When FeTa2S6 in P-31m is calculated with DFT (r2SCAN), the volumetric mass density is 5.42 g/cm^3, the formation energy with respect to competing phases is 36 meV per atom, the cohesive energy of the solid is 5.19 eV atom⁻¹ and the DOS at EF is 0.39 per eV per atom.
When AgSc7Hf16N16 in Fmmm is calculated with DFT (r2SCAN), the formation energy from the elements is -1.49 eV atom⁻¹.
When the (110) surface of Ga2TeSe2 in I41md is calculated with r²SCAN+rVV10, the surface energy per unit area is 0.53 J/m^2.
When MgMn2Mo3O12 in P2/c is calculated with r²SCAN+U, the net magnetic moment μ is 0.00 μB/atom.
We ran DFT (PBEsol) on BaMn2O3 in Immm and found that its volumetric mass density is 6.13 g/cm^3 and its formation energy with respect to competing phases is 214 meV per atom.
When Cd4BeS5 in I-4 is calculated with DFT (r2SCAN), the volume per atom is 22.6 Å³ per atom.
When TaWS4 in Pm is calculated with r²SCAN+rVV10, the volume per atom is 18.7 Å³ per atom.
We ran DFT (r2SCAN) on a (110) slab of Y6MgFe2 in Immm and found that its surface energy per unit area is 0.95 J/m^2.
We ran hybrid DFT (HSE06) on PtVO4 in Cmmm and found that its theoretical smallest valence-to-conduction band separation at the same k-point is 1.32 eV, its volumetric mass density is 8.42 g/cm^3 and its formation energy with respect to competing phases is 6 meV per atom.
When wurtzite LiBr in P63mc is calculated with DFT (r2SCAN), the theoretical VBM–CBM gap is 5.64 eV. When LiBr (NaCl structure, Fm-3m) is measured, the band gap is 7.6 eV.
When a (21-31) slab of La2Rh3Cu in R-3m is calculated with DFT (r2SCAN), the surface energy per unit area is 1.33 J/m^2.
When a (100) slab of CoNiPt2 in P4/mmm is calculated with DFT (r2SCAN), the WF is 4.65 eV.